Calculated properties

Compound, Symmetry, System, Method, Result
α-Al₂O₃, "R-3c, No. 167", "Si–Ge defect pair (Si_{Al}–Ge_{Al}), defect charge -2, C3 point symmetry", PBEsol at r2SCAN's lattice, mean separation of the defect's silicon atom from 3 neighbouring oxygen atoms 1.641 Å
ferroelectric orthorhombic HfO₂, -, "Si–F defect pair (Si_{Hf}–F_{O}), q = +1, 3-coordinate O site, point group C1", RPBE at r2SCAN's lattice, mean separation of the defect's silicon atom from 3 neighbouring oxygen atoms 1.638 Å; minimum F-Hf bond distance at the defect site 2.081 Å